{"formula": "zinc-blende GaAs", "case": "Sn_Ga–As_Ga, charge 0, spin 1/2, about Cs symmetry, nucleus: As with 4 Ga at 2.44 to 2.45 Å, 5.56 Å from the atom with the most spin", "xc": "PBEsol on HSE06 geometries", "remark": "the isotropic part lacks core polarization; in a test radical the isotropic part was over 25% off the all-electron value", "Fermi contact hyperfine constant of ⁷⁵As [MHz]": 42.7, "⁷⁵As anisotropic hyperfine constant b (A∥ = a + 2b) [MHz]": 3.81}